the fragmentation SiIOCH₃(a) → CH₃O(a) + SiI(a) on (210)-oriented HfSi with silicon termination (axis convention b < c < a) was studied in harmonic transition-state theory on optB88-vdW//rev-vdW-DF2 (remark: the same calculation in rev-vdW-DF2 missed its lab check on barriers), where its 200 °C forward rate constant, log10(k/s⁻¹) equals 7.8, its 300 °C forward rate constant, log10(k/s⁻¹) equals 8.8, its 400 °C forward rate constant, log10(k/s⁻¹) equals 9.5 and its 300 °C reverse rate constant per site at unit coverages, log10(k/s⁻¹) equals 8.2.